optB88-vdW//r2SCAN+rVV10 predicts that the reaction butanal → C4H7O* + H* (by C-H scission, on the surface's metal atoms) on bare cubic TaN(100), distorted (1.54 nm² cell) (remark: r2SCAN+rVV10 missed its lab check on barriers; a lower path may exist; a structure isn't fully relaxed; its electronic state is in doubt; the ideal slab's distortion is peculiar to this cell) has an E_TS relative to the separated reactants of -1.33 eV.

rev-vdW-DF2//r2SCAN+rVV10 gives the reaction Ru(tmm)(CO)3 → Ru(tmm)(CO)3* (between the inhibitors; Ru(tmm)(CO)3 = tricarbonyl(trimethylenemethane)ruthenium) at a full inhibitor layer of (3-aminopropyl)triethoxysilane (bound by APTES → SiC9H22NO3* + ½ H2; 1.3 per nm²) on bare (0001) face of ruthenium (slab cell with a surface area of 1.57 nm²) (remark: not checked against measurements; the top may be a constrained point on the way into the layer) an E_TS relative to the separated reactants of -0.02 eV and a transition-state energy relative to the adsorbed state of 0.46 eV.

transition-state theory on rev-vdW-DF2//r2SCAN+rVV10 gives the reaction MoO2(acac)* + H2 → MoHO2* + Hacac on amorphous Si3N4 with 4.3 NH2 and 4.3 NH per nm², carrying the product of N-H* + MoO2(acac)2 → N-MoO2(acac)* + Hacac (supercell area 2.33 nm², p_gas = 10 Pa) (remark: not checked against measurements; its edge-sharing tetrahedra may be unusually reactive; one patch of a glass that a learned potential made; the precursor's own reaction is doubtful; the reference surface relaxed to a lower form; the slab has a lower form) an Arrhenius E_a of the reaction from the adsorbed state at 250 °C of 1.32 eV, a log10(k/s⁻¹) from the adsorbed state at 250 °C of -2.5, a log k_b (base 10, backward reaction, s⁻¹) at 250 °C of 10.7 and a log10 of the reactive sticking probability at 250 °C of -15.2.

transition-state theory on rev-vdW-DF2//r2SCAN+rVV10 gives the reaction Ge-H* + aniline → Ge-NHPh* + H2 on H-passivated Ge(100)-2×1 with each dimer atom bonded to one H (supercell area 1.28 nm², p_gas = 10 Pa) (remark: this method missed its lab check on sticking probabilities; a lower path may exist; with estimated vibrations) an Arrhenius E_a of the reaction from the adsorbed state at 250 °C of 1.82 eV, a log10(k/s⁻¹) from the adsorbed state at 250 °C of -6.1, a log k_b (base 10, backward reaction, s⁻¹) at 250 °C of -2.2 and a log10 of the reactive sticking probability at 250 °C of -19.8.

rev-vdW-DF2//r2SCAN+rVV10 predicts that the reaction Ru(tmm)(CO)3 → Ru(tmm)(CO)2* + CO* (Ru(tmm)(CO)3 = tricarbonyl(trimethylenemethane)ruthenium) at a full inhibitor layer of (dimethylamino)trimethylsilane (bound by SiMe3(NMe2) → SiC3H9* + C2H6N*; 1.2 per nm²), less one molecule per cell, on O-precovered W(110) (θ = 0.5 ML, threefold hollows, 2×1 structure) (slab cell with a surface area of 1.70 nm²) (remark: not checked against measurements; from a constrained structure, not a true saddle; other bonds change too; the top may be a constrained point on the way into the layer) has an E_TS relative to the separated reactants of -0.14 eV and a transition-state energy difference between the inhibited and uninhibited surfaces (inhibited − uninhibited, each at its best site) of 0.43 eV.

transition-state theory on optB88-vdW//r2SCAN+rVV10 gives the reaction O-H* + Co(iPr-amd)2 → O-Co(iPr-amd)* + HiPr-amd (Co(iPr-amd)2 = bis(N,N'-diisopropylacetamidinato)cobalt) at a full inhibitor layer of (dimethylamino)trimethylsilane (bound by SiMe3(NMe2) + H* → SiC3H9* + C2H7N; 2.8 per nm²), less one molecule per cell, on amorphous SiO2 with 4.1 OH per nm² (1.45 nm² cell, gas at 10 Pa) (remark: not checked against measurements; one patch of a glass that a learned potential made; the slab has a lower form; with estimated vibrations) an Arrhenius E_a of the reaction from the adsorbed state at 250 °C of 0.37 eV, a log10(k/s⁻¹) from the adsorbed state at 250 °C of 7.4, a log k_b (base 10, backward reaction, s⁻¹) at 250 °C of 6.3, an Arrhenius-form activation energy for release of the gaseous product from the surface at 250 °C of 1.29 eV, a log10 k in s⁻¹ for the product desorption step at 250 °C of 6.8 and a log10 of the reactive sticking probability at 250 °C of -2.1.

transition-state theory on rev-vdW-DF2//r2SCAN+rVV10 gives the reaction Ru(EtCp)2 → C14H17Ru* + H* (by C-H scission, on the surface's metal atoms; Ru(EtCp)2 = bis(ethylcyclopentadienyl)ruthenium) at a full inhibitor layer of octylphosphonic acid (bound by OctPO3H2 → PC8H18O3* + ½ H2; 5.0 per nm²) on pristine TiN(100) (supercell area 1.78 nm², p_gas = 10 Pa) (remark: not checked against measurements; from a constrained structure, not a true saddle; its electronic state is in doubt; with estimated vibrations) an Arrhenius E_a of the reaction from the adsorbed state at 250 °C of 3.45 eV and a log10(k/s⁻¹) from the adsorbed state at 250 °C of -19.7.

transition-state theory on r2SCAN+rVV10 predicts that the reaction MoCl5 → MoCl4* + Cl* at a full inhibitor layer of pyridine (bound by pyridine → C5H4N* + ½ H2; 4.2 per nm²) on bare (111) face of platinum (supercell area 1.67 nm², p_gas = 10 Pa) (remark: not checked against measurements; a product has no bond to the surface, and might desorb; each molecule is taken to wait as the bound ion; with estimated vibrations) has a log k_b (base 10, backward reaction, s⁻¹) at 400 °C of 11.0.

r2SCAN+rVV10 gives the reaction O-[C3H9Si]* + WF6 → O-WF5* + [C3H9Si]F at a full inhibitor layer of (dimethylamino)trimethylsilane (bound by SiMe3(NMe2) + H* → SiC3H9* + C2H7N; 2.7 per nm²) on amorphous Al2O3 film surface with an areal OH density of 7.2/nm² (slab cell with a surface area of 1.11 nm²) (remark: one patch of a glass that a learned potential made; the slab has a lower form) an interatomic distance between the reacting silicon and fluorine atoms at the transition state of 1.84 Å, an interatomic distance between the reacting tungsten and oxygen atoms at the transition state of 1.91 Å, an interatomic distance between the reacting silicon and oxygen atoms at the transition state of 2.07 Å and an interatomic distance between the reacting tungsten and fluorine atoms at the transition state of 2.12 Å.

transition-state theory on rev-vdW-DF2//r2SCAN+rVV10 gives the reaction Hf(NMe2)4 → C8H23HfN4* + H* (by C-H scission; Hf(NMe2)4 = tetrakis(dimethylamido)hafnium) at a full inhibitor layer of butanethiol (bound by BuSH + OH* → C4H9S* + H2O; 3.8 per nm²) on amorphous RuO2 film on Ru(0001) bearing 3.8 OH/nm² (model of the native oxide on Ru) (supercell area 1.57 nm², p_gas = 10 Pa) (remark: not checked against measurements; an unconfirmed saddle; its electronic state is in doubt; one patch of a glass that a learned potential made; with estimated vibrations) a log10(k/s⁻¹) from the adsorbed state at 250 °C of -2.4.

r2SCAN+rVV10 predicts that the reaction MoCl5 → MoCl5* (between the inhibitors) at a full inhibitor layer of ethanol (bound by EtOH → C2H5O* + ½ H2; 5.4 per nm²) on bare Co(0001) (1.47 nm² cell) (remark: not checked against measurements; the inhibitors move aside, over an unknown barrier; the top may be a constrained point on the way into the layer) has an E_TS relative to the separated reactants of -1.51 eV.

transition-state theory on optB88-vdW//r2SCAN+rVV10 predicts that the reaction Hf(NMe2)4 → Hf(NMe2)3* + NMe2* (Hf(NMe2)4 = tetrakis(dimethylamido)hafnium) at a full inhibitor layer of ethanol (bound by EtOH → C2H5O* + H*; 5.1 per nm²) on pristine C54-TiSi2(001) (supercell area 1.57 nm², p_gas = 10 Pa) (remark: not checked against measurements; from a constrained structure, not a true saddle; the final products' energy is unknown; the inhibitors move aside, over an unknown barrier; the slab has a lower form; with estimated vibrations) has a log10 of the site-normalised net rate (s⁻¹) at 150 °C, parallel reactions not considered of -31.3, a log10 of the site-normalised net rate (s⁻¹) at 250 °C, parallel reactions not considered of -26.7 and a log10 of the site-normalised net rate (s⁻¹) at 350 °C, parallel reactions not considered of -23.6.

optB88-vdW//r2SCAN+rVV10 gives the reaction [C6H6N]* + MoO2Cl2 → Cl* + [C6H6N]MoO2Cl at a full inhibitor layer of aniline (bound by aniline → C6H6N* + ½ H2; 3.9 per nm²) on O-precovered Mo(110) (θ = 0.5 ML, threefold hollows, 2×1 structure) (slab cell with a surface area of 1.82 nm²) (remark: not checked against measurements; from a constrained structure, not a true saddle) an E_TS relative to the separated reactants of 0.86 eV and a transition-state energy relative to the adsorbed state of 1.48 eV.

RPBE//r2SCAN+rVV10 predicts that the reaction Ru(PhEt)(Et-chd) → Ru(PhEt)* + Et-chd* (Ru(PhEt)(Et-chd) = (1-ethyl-1,4-cyclohexadiene)(ethylbenzene)ruthenium) on bare (111) face of copper (slab cell with a surface area of 1.48 nm²) (remark: not checked against measurements) has a ΔE_rxn (separated reactants → adsorbed products) of 0.83 eV.

rev-vdW-DF2//r2SCAN+rVV10 gives H2 adsorbed on amorphous WO3 with 4.1 OH per nm² (a model of tungsten's native oxide), carrying the product of O-H* + RuCp2 → O-Ru(C5H5)* + CpH (slab cell with a surface area of 1.46 nm²) (remark: not checked against measurements; one patch of a glass that a learned potential made; the precursor's own reaction is doubtful) an adsorption energy for molecular (undissociated) adsorption, negative if favorable of -0.08 eV.

r2SCAN+rVV10 predicts that the reaction O-H* + Hf(NEtMe)4 → O-Hf(NEtMe)3* + HNEtMe (Hf(NEtMe)4 = tetrakis(ethylmethylamido)hafnium) at a full inhibitor layer of bis(dimethylamino)dimethylsilane (bound by SiMe2(NMe2)2 + H* → SiC4H12N* + C2H7N; 1.7 per nm²) on amorphous HfO2 film surface with an areal OH density of 6.7/nm² (slab cell with a surface area of 1.19 nm²) (remark: not checked against measurements; a surface atom is drawn up, over an unknown barrier; an unconfirmed saddle; one patch of a glass that a learned potential made) has an E_TS relative to the separated reactants of 0.76 eV and a transition-state energy difference between the inhibited and uninhibited surfaces (inhibited − uninhibited, each at its best site) of 2.92 eV.

optB88-vdW//r2SCAN+rVV10 predicts that the reaction O-H* + Mo(PhEt)2 → O-Mo(PhEt)(PhEt·H)* (Mo(PhEt)2 = bis(ethylbenzene)molybdenum) on wurtzite CoO(0001) with 5.7 bridging OH per nm² (a model of native cobalt oxide) (slab cell with a surface area of 1.40 nm²) (remark: r2SCAN+rVV10 missed its lab check on barriers; a lower path may exist; this method nearly closes the oxide's gap) has a transition-state energy relative to the adsorbed state of 1.69 eV and an E_TS relative to the separated reactants of 0.46 eV.

transition-state theory on rev-vdW-DF2//r2SCAN+rVV10 gives the reaction Hf(NMe2)4 → Hf(NMe2)3* + NMe2* (Hf(NMe2)4 = tetrakis(dimethylamido)hafnium) at a full inhibitor layer of bis(dimethylamino)dimethylsilane (bound by SiMe2(NMe2)2 + H* → SiC4H12N* + C2H7N; 2.0 per nm²), less one molecule per cell, on native oxide of molybdenum, modeled as amorphous MoO3 with 4.1 OH per nm² (supercell area 1.46 nm², p_gas = 10 Pa) (remark: not checked against measurements; from a constrained structure, not a true saddle; in the adsorbed product the ligand only bridges to the surface; its electronic state is in doubt; no saddle was found; one patch of a glass that a learned potential made; the product can fall back, so it assumes a further step that takes 1 s; with estimated vibrations) a log10 of the site-normalised net rate (s⁻¹) at 150 °C, parallel reactions not considered of -2.1, a log10 of the site-normalised net rate (s⁻¹) at 250 °C, parallel reactions not considered of -3.7 and a log10 of the site-normalised net rate (s⁻¹) at 350 °C, parallel reactions not considered of -5.6.

transition-state theory on r2SCAN+rVV10 gives the reaction O-H* + MoCl5 → O-MoCl4* + HCl at a full inhibitor layer of aniline (bound by aniline + OH* → C6H6N* + H2O; 3.3 per nm²), less one molecule per cell, on hydroxylated hexagonal La2O3(0001), with 10.0 OH per nm² (1.20 nm² cell, gas at 10 Pa) (remark: not checked against measurements; from a constrained structure, not a true saddle; the slab has a lower form; the surface has many forms, and lower ones may exist; the true top may be higher; with estimated vibrations) a log10 of the reactive sticking probability at 400 °C of 0.0.

optB88-vdW//r2SCAN+rVV10 predicts that the reaction [C4H9S]* + Hf(NMe2)4 → NMe2* + [C4H9S]Hf(NMe2)3 (Hf(NMe2)4 = tetrakis(dimethylamido)hafnium) at a full inhibitor layer of butanethiol (bound by BuSH → C4H9S* + ½ H2; 7.0 per nm²), less one molecule per cell, on bare (111) face of rhodium (slab cell with a surface area of 0.99 nm²) (remark: not checked against measurements; a surface atom is drawn up, over an unknown barrier; an inhibitor lifts off the surface, over an unknown barrier; from a constrained structure, not a true saddle; its electronic state is in doubt; r2SCAN+rVV10's magnetism here may be an artefact; the reference layer relaxed to a lower form) has an E_TS relative to the separated reactants of 2.65 eV and a transition-state energy relative to the adsorbed state of 3.54 eV.

transition-state theory on r2SCAN+rVV10 predicts that the reaction Hf(NMe2)4 → C8H23HfN4* + H* (by C-H scission; Hf(NMe2)4 = tetrakis(dimethylamido)hafnium) at a full inhibitor layer of aniline (bound by aniline → C6H6N* + H*; 3.6 per nm²) on bare CoSi2(111) with the surface stacking sequence Si/Co/Si (supercell area 1.10 nm², p_gas = 10 Pa) (remark: not checked against measurements; from a constrained structure, not a true saddle; the final products' energy is unknown; with estimated vibrations) has a log10 of the site-normalised net rate (s⁻¹) at 150 °C, parallel reactions not considered of -45.2, a log10 of the site-normalised net rate (s⁻¹) at 250 °C, parallel reactions not considered of -38.3 and a log10 of the site-normalised net rate (s⁻¹) at 350 °C, parallel reactions not considered of -33.5.

transition-state theory on optB88-vdW//r2SCAN+rVV10 predicts that the reaction Ru(dmbd)(CO)3 → Ru(dmbd)(CO)2* + CO (Ru(dmbd)(CO)3 = tricarbonyl(2,3-dimethylbutadiene)ruthenium) on (110)-oriented silicon terminated with one hydrogen per topmost surface atom (supercell area 1.25 nm², p_gas = 10 Pa) (remark: r2SCAN+rVV10 missed its lab check on sticking probabilities) has an Arrhenius E_a of the reaction from the adsorbed state at 250 °C of 1.50 eV, a log10(k/s⁻¹) from the adsorbed state at 250 °C of -1.1, a log k_b (base 10, backward reaction, s⁻¹) at 250 °C of 8.4 and a log10 of the reactive sticking probability at 250 °C of -13.8.

rev-vdW-DF2//r2SCAN+rVV10 gives the reaction MoOCl4 → MoOCl3* + Cl* (opening one of the surface's Si-Ge bonds) on Si0.5Ge0.5(100) surface with each dimer's Si bearing OH and its Ge bearing H, on alternate sides of the dimer row (slab cell with a surface area of 1.22 nm²) (remark: not checked against measurements; one random arrangement of the alloy) a ΔE_rxn (separated reactants → adsorbed products) of -1.38 eV.

r2SCAN+rVV10 gives the reaction Ru(acac)2(CO)2 → Ru(acac)(CO)2* + acac* (Ru(acac)2(CO)2 = bis(acetylacetonato)dicarbonylruthenium) on hydroxylated monoclinic ZrO2(-111), with 4.5 bridging OH per nm² (1.33 nm² cell) a lower bound on the saddle-point imaginary frequency of 99 cm^-1 and a zero-point energy correction to the transition-state energy relative to the separated reactants of 0.01 eV.